Computed values

## Ba2NaO3 (barium sodium oxide) (Immm)
r²SCAN results
theoretical density: 5.163 g/cm^3
mean nearest-neighbour (NN) spacing: 2.359 Å
a-axis length: 3.670 Å
cell parameter along the b axis: 4.343 Å
lattice parameter c: 13.95 Å
average of the 4 shortest interatomic distances from the Na site: 2.259 Å

## WVN2 (tungsten vanadium nitride) (P-6)
GGA-PBEsol results
remark: without LO-TO splitting
maximum zone-center phonon frequency (no LO-TO splitting): 661 1/cm

## ordered Sc2S0.5Se0.5Te2 (Pm)
HSE06+D3(BJ) results
computed lowest direct band-gap energy E_dir: 1.351 eV

## ordered Sc3Si0.5Ge0.5C (Fm-3m), +1.6% biaxial strain parallel to (001)
v2-sregTM results
mean density of states in a window of roughly ±0.2 eV centred on EF: 0.487 states/eV per atom